Task: estimate the RPBE//rev-vdW-DF2 result for the surface species SiN(C(CH3)(NCH3))(CH3) on mixed-terminated (Co/Si) CoSi(100) (remark: the same calculation in rev-vdW-DF2 missed its lab check).
Answer: formation energy (against CH4(g), NH3(g), SiH4(g) and H2(g)) 5.11 eV

Task: estimate the rev-vdW-DF2 result for the reaction HCl* → Cl* + H* on Ni/Si-terminated NiSi(010) (axes b < a < c).
Answer: Cl-H distance in the transition state (breaking bond) 1.50 Å, magnitude of the transition state's imaginary frequency (rigid slab) 567 cm-1, net Bader charge on the adsorbate in the transition state -0.25 e and zero-point correction to the forward barrier -0.08 eV

Q: What does optB88-vdW//rev-vdW-DF2 give for the reaction PH3* → PH2* + H* on Si-terminated Mo3Si(110) (remark: not checked against measurements)?
A: The reaction energy (each species adsorbed separately) is 0.27 eV.

Q: What does r²SCAN+rVV10 give for a polar o-phase (Pca21) HfO2 (111) layer between two grounded N-terminated VN (111) contacts (6 cation planes thick, rock-salt VN strained to fit the film, abrupt single-domain model, polarization counted from cubic fluorite, at the interface that the polarization points away from) (remark: not checked against measurements; the electrode is strained by up to 7.3%; an electrode reconstructed)?
A: The distance from the film's outermost cations to the electrode's first plane is 3.55 Å, the buckling of the electrode's first plane is 1.24 Å, the Bader charge of the nearer half of the electrode is 1.14 e/nm², the mean Bader charge of the film's outermost O is -1.28 e and the greatest height of the film's O beyond its outermost cations is 1.21 Å.

Task: estimate the r²SCAN+rVV10 result for an N atom (bonded to 2 C and Al) of intact adsorbed Al(NMe2)3 on bare NiAl (110) substrate (coverage = 1.08/nm2).
Answer: bond length N-C 1.44 Å, bond length N-Al 1.81 Å and height above the adsorbate-free surface's top heavy atom 3.4 Å

Q: What does r²SCAN+rVV10 on rescaled r²SCAN geometries give for C_i in tetragonal Ti2N in P4_2/mnm (C pushes one N aside and takes its lattice position, CH4/H2 atmosphere at 1 bar of each gas, barring compound formation) (remark: not checked against measurements; the lowest interstitial has a host atom off its site, which may take a high barrier to reach; in the undisturbed crystal it would dissolve less, bind to vacancies much more strongly and perhaps move faster; beyond the dilute limit, so only a formal value)?
A: The log10 of the solubility in C atoms per host atom (100 °C) is 2.5, the log10 of the solubility in C atoms per host atom (400 °C) is 3.9 and the log10 of the solubility in C atoms per host atom (800 °C) is 4.9.

Task: estimate the r²SCAN ΔSCF result for a Ga atom (with a share of the trapped electrons; neighbours O at 1.86 and 1.94 Å; H at 2.15 Å; nearest metal Zn at 2.40 Å; 2.15 Å from the defect) at an O vacancy holding one H (charge -1; as H on metal; the missing O was bonded to 3 Ga; nearest metals Ga at 1.8 Å, Ga at 2.2 Å, Ga at 2.4 Å, Ga at 2.8 Å and Zn at 3.2 Å) in amorphous In-Ga-Zn oxide (In:Ga:Zn = 1:4:1) (remark: not checked against measurements; a learned potential made the glass; it may ionize in a larger cell; metals trap two of the electrons, and in HSE06 such forms are almost never as stable as charge +1; without the cell's charged background, about 0.2 eV higher per unit of positive charge).
Answer: core-level Ga 2p binding-energy shift (relative to its element's mean in the defect-free film) -0.80 eV

Q: What does LAK on r²SCAN geometries give for an O atom (bonded to 3 Ga; 2.71 Å from the defect) at an O vacancy (charge +2; the missing O was bonded to 1 Ga and 2 Zn; nearest metals Zn at 2.2 Å, Zn at 2.4 Å, Ga at 2.5 Å, Ga at 2.7 Å and Ga at 2.7 Å) in a-InGaZnO4 obtained at a quenching rate of 270 K ps⁻¹ (remark: such values missed their lab check; a learned potential made the glass; includes a lasting rearrangement of the glass; the sign means little, as η is near 1)?
A: The quadrupole coupling C_Q of ¹⁷O is -3.54 MHz.

Task: estimate the r²SCAN+rVV10 result for one HF molecule in hydrogen-containing amorphous carbon (36 at.% H, cell formula C96H54) (energetically preferred site in one glass model, centered 2.6 Å from the nearest atom of the unperturbed network, closest approach H–C at 1.90 Å) (remark: not checked against measurements; the glass is a bond-switching model).
Answer: solution energy (from the free gas, negative if bound) -0.62 eV and zero-point correction to the solution energy 0.05 eV

Task: estimate the r²SCAN+rVV10 result for the reaction [C6H5N]H* + MoCl5 → [C6H5N]MoCl4* + HCl at a full inhibitor layer of aniline (bound by aniline → C6H6N* + H*; 1.4 per nm²), less one molecule per cell, on dried non-crystalline SiO2 featuring exposed, strained Si sites and free OH groups at an areal density of 1.4 nm⁻² (1.45 nm² supercell) (remark: one patch of a glass that a learned potential made; the slab has a lower form).
Answer: reacting H-Cl distance at the transition state 1.47 Å, reacting Mo-N distance at the transition state 2.11 Å, reacting N-H distance at the transition state 1.42 Å and reacting Mo-Cl distance at the transition state 2.91 Å

Q: What does scalar-relativistic r²SCAN give for an isolated pair of neutral Zn and Mo atoms (lowest electronic state found, spin-unrestricted)?
A: The net number of unpaired spins (0.3 Å apart) is 2, the net number of unpaired spins (0.35 Å apart) is 0.00, the net number of unpaired spins (0.4 Å apart) is 0.00, the net number of unpaired spins (0.45 Å apart) is 0.00, the net number of unpaired spins (0.5 Å apart) is 0.00 and the net number of unpaired spins (0.6 Å apart) is 2.

Q: What does harmonic transition-state theory on r²SCAN+rVV10//rev-vdW-DF2 give for *O3 → *O2 + *O on Ir(111) predosed with oxygen to 5.8 atoms nm⁻² (surface cell area 1.03 nm²) (remark: the same calculation in rev-vdW-DF2 missed its lab check on clean surfaces' barriers; no saddle was found on the path)?
A: The log10 of the backward rate constant in s⁻¹ (300 °C, per site at unit coverages) is -2.7 and the log10 of the reaction probability per collision from the gas (300 °C, if the layer doesn't block it) is 0.0.

Q: What does r²SCAN+rVV10 give for one H2O molecule in a-SiOₓ (x = 1.75, Si40O70 model) (at the migration bottleneck of one glass model, inside a ring with 7 Si and 5 O members, centred 1.97 Å from the nearest atom before gas insertion, tightest contact 2.16 Å from guest H to host O) (remark: not checked against measurements; the glass is a bond-switching model)?
A: The barrier to permeation (highest point of the easiest path through the glass, relative to the free gas) is 0.50 eV, the barrier to diffusion (highest point of the easiest path through the glass, relative to the lowest site) is 1.20 eV and the zero-point correction to the barrier to permeation is 0.11 eV.

Q: What does PW6B95-D3(BJ)//ωB97X-D3(BJ) give for the gas-phase ligand exchange RhF6 + SiH2Cl2 → RhHF5 + SiHCl2F (remark: not checked against measurements; a species has a lower, rearranged form)?
A: The reaction enthalpy at 298 K is -203.0 kJ/mol.

Task: estimate the harmonic transition-state theory on RPBE//rev-vdW-DF2 result for the dissociation of adsorbed Si2H6 to adsorbed SiH3SiH2 and H on Ru(0001) with 1.9 preadsorbed acetylacetonate ligands per nm² (1.59 nm² cell, acac: acetylacetonate) (remark: an adsorbate has partly split; an adsorbed state may be short-lived).
Answer: log10 of the backward rate constant in s⁻¹ (300 °C, per site at unit coverages) 10.8

Q: What does DFT-r2SCAN give for P_O in MgO (net spin moment: 1 μB for charge +2, 2 μB for charge +1) (remark: one charge is never the lowest (negative U); a lower electronic state was found; one vibration describes it poorly; such values missed their lab check)?
A: The Huang Rhys factor (charge +2, from the geometry of charge +1) is 17, the effective phonon energy (charge +2, along the +2/+1 configuration coordinate) is 62 meV, the Huang Rhys factor (charge +1, from the geometry of charge +2) is 82, the effective phonon energy (charge +1, along the +2/+1 configuration coordinate) is 37 meV and the emission width at 0 K (electron capture at charge +2) is 0.70 eV.